Computed values

According to r2SCAN-D4/SMD//B3LYP-D4 with 12 explicit outer waters, the aqueous equilibrium [Co(NO3)2(H2O)3] + NO3⁻ ⇌ [Co(NO3)3(H2O)3]⁻ (ligand, in any protonation state: nitrate) (remark: the same calculation in ωB97M-V/SMD missed its lab check; the method's mean absolute error on like measurements is 2.9 log units) has a log stability constant (log₁₀ K) at 25 °C of -0.2.
At the ωB97M-V/SMD//B3LYP-D4 with no outer waters level, the aqueous equilibrium [Cu(C3H4N2)2]⁺ + C3H4N2 ⇌ [Cu(C3H4N2)3]⁺ (ligand, in any protonation state: imidazole) (remark: this method missed its lab check; the method's mean absolute error on like measurements is 9.3 log units) shows a log stability constant (log₁₀ K) at 25 °C of -1.6 and a ΔG° of reaction at 25 °C of 9.4 kJ/mol.
According to LC-ωPBE-D3(BJ)/SMD//B3LYP-D4 with no outer waters, [Zn(H2O)6]²⁺ + C4H13N3 = [Zn(C4H13N3)(H2O)3]²⁺ + 3 H2O (aqueous) (ligand, in any protonation state: diethylenetriamine) (remark: the same calculation in ωB97M-V/SMD missed its lab check; the method's mean absolute error on like measurements is 10.4 log units) has a log stability constant (log₁₀ K) at 25 °C of 21.5.
At the LC-ωPBE-D3(BJ)/SMD//B3LYP-D4 with no outer waters level, the aqueous equilibrium [Hg(SO4)(H2O)5] + SO4²⁻ ⇌ [Hg(SO4)2(H2O)4]²⁻ + H2O (ligand, in any protonation state: sulfate) (remark: the same calculation in ωB97M-V/SMD missed its lab check; the method's mean absolute error on like measurements is 10.4 log units) shows a log stability constant (log₁₀ K) at 25 °C of 7.2.
According to ωB97M-V/SMD//B3LYP-D4 with no outer waters, the aqueous equilibrium [Sc(H2O)7]³⁺ + Br⁻ ⇌ [ScBr(H2O)5]²⁺ + 2 H2O (remark: this method missed its lab check; the method's mean absolute error on like measurements is 9.3 log units) has a log stability constant (log₁₀ K) at 25 °C of 5.4 and a ΔG° of reaction at 25 °C of -30.7 kJ/mol.
At the PBE0-D3(BJ)/SMD//B3LYP-D4 with 12 explicit outer waters level, the aqueous equilibrium [Ce(H2O)8]³⁺ + C4H4O4²⁻ ⇌ [Ce(C4H4O4)(H2O)8]⁺ (ligand, in any protonation state: succinate) (remark: the same calculation in ωB97M-V/SMD missed its lab check; the method's mean absolute error on like measurements is 3.3 log units) shows a log stability constant (log₁₀ K) at 25 °C of 5.2.
According to ωB97M-V/SMD//B3LYP-D4 with 12 explicit outer waters, the aqueous complexation reaction Mn(NO3)(H2O)5⁺ + NO3⁻ = Mn(NO3)2(H2O)4⁰ + H2O (ligand, in any protonation state: nitrate) (remark: this method missed its lab check; the method's mean absolute error on like measurements is 2.5 log units) has a log stability constant (log₁₀ K) at 25 °C of 2.1 and a ΔG° of reaction at 25 °C of -12.0 kJ/mol.
According to r2SCAN-D4/SMD//B3LYP-D4 with 12 explicit outer waters, the aqueous equilibrium [Ce(H2O)9]⁴⁺ + C2H4O7P2⁴⁻ ⇌ [Ce(C2H5O7P2)(OH)(H2O)4] + 4 H2O (ligand, in any protonation state: 1-hydroxyethane-1,1-diphosphonate) (remark: the same calculation in ωB97M-V/SMD missed its lab check; the method's mean absolute error on like measurements is 2.9 log units) has a log stability constant (log₁₀ K) at 25 °C of 32.3.
According to r2SCAN-D4/SMD//B3LYP-D4 with no outer waters, the aqueous complexation reaction Ru(NO3)(H2O)5⁺ + NO3⁻ = Ru(NO3)2(H2O)4⁰ + H2O (ligand, in any protonation state: nitrate) (remark: the same calculation in ωB97M-V/SMD missed its lab check; the method's mean absolute error on like measurements is 10.1 log units) has a log stability constant (log₁₀ K) at 25 °C of 5.1.
According to r2SCAN-D4/SMD//B3LYP-D4 with no outer waters, the reaction [Mn(H2O)6]³⁺ + C2H4NO2⁻ ⇌ [Mn(C2H5NO2)(OH)(H2O)4]²⁺ + H2O in aqueous solution (ligand, in any protonation state: glycinate) (remark: the same calculation in ωB97M-V/SMD missed its lab check; the method's mean absolute error on like measurements is 10.1 log units) has a log stability constant (log₁₀ K) at 25 °C of 32.7.
At the r2SCAN-D4/SMD//B3LYP-D4 with 12 explicit outer waters level, the aqueous equilibrium [Rh(H2O)6]³⁺ + C3H3N2⁻ ⇌ [Rh(C3H4N2)(OH)(H2O)4]²⁺ + H2O (ligand, in any protonation state: pyrazole) (remark: the same calculation in ωB97M-V/SMD missed its lab check; the method's mean absolute error on like measurements is 2.9 log units) shows a log stability constant (log₁₀ K) at 25 °C of 20.2.
At the LC-ωPBE-D3(BJ)/SMD//B3LYP-D4 with no outer waters level, the aqueous-phase ligand substitution [In(C5H7O2)(H2O)4]²⁺ + C5H7O2⁻ → [In(C5H7O2)2(H2O)2]⁺ + 2 H2O (ligand, in any protonation state: acetylacetonate) (remark: the same calculation in ωB97M-V/SMD missed its lab check; the method's mean absolute error on like measurements is 10.4 log units; a structure keeps a stray imaginary mode) shows a log stability constant (log₁₀ K) at 25 °C of 18.0.
According to r2SCAN-D4/SMD//B3LYP-D4 with 12 explicit outer waters, [Hg(C3H4N2)(H2O)5]²⁺ + C3H4N2 = [Hg(C3H4N2)2(H2O)2]²⁺ + 3 H2O (aqueous) (ligand, in any protonation state: pyrazole) (remark: the same calculation in ωB97M-V/SMD missed its lab check; the method's mean absolute error on like measurements is 2.9 log units) has a log stability constant (log₁₀ K) at 25 °C of 6.0.
At the PBE0-D3(BJ)/SMD//B3LYP-D4 with no outer waters level, the aqueous complexation reaction In(H2PO4)2(H2O)4⁺ + H2PO4⁻ = In(H2PO4)3(H2O)3⁰ + H2O (ligand, in any protonation state: phosphate) (remark: the same calculation in ωB97M-V/SMD missed its lab check; the method's mean absolute error on like measurements is 10.0 log units) shows a log stability constant (log₁₀ K) at 25 °C of 10.1.
At the LC-ωPBE-D3(BJ)/SMD//B3LYP-D4 with no outer waters level, the equilibrium between [Ga(H2O)6]³⁺ + C6H6NO6³⁻ and [Ga(C6H6NO6)(H2O)2] + 4 H2O in water (ligand, in any protonation state: nitrilotriacetate) (remark: the same calculation in ωB97M-V/SMD missed its lab check; the method's mean absolute error on like measurements is 10.4 log units) shows a log stability constant (log₁₀ K) at 25 °C of 51.8.
At the ωB97M-V/C-PCM//B3LYP-D4 with no outer waters level, the aqueous equilibrium [Ru(C3H2O4)2(H2O)2]⁻ + C3H2O4²⁻ ⇌ [Ru(C3H2O4)3]³⁻ + 2 H2O (ligand, in any protonation state: malonate) (remark: the same calculation in ωB97M-V/SMD missed its lab check) shows a log stability constant (log₁₀ K) at 25 °C of 18.2.
According to r2SCAN-D4/SMD//B3LYP-D4 with 12 explicit outer waters, [Co(H2O)6]²⁺ + C10H8N2 = [Co(C10H8N2)(H2O)4]²⁺ + 2 H2O (aqueous) (ligand, in any protonation state: 2,2′-bipyridine) (remark: the same calculation in ωB97M-V/SMD missed its lab check; the method's mean absolute error on like measurements is 2.9 log units) has a log stability constant (log₁₀ K) at 25 °C of 11.8.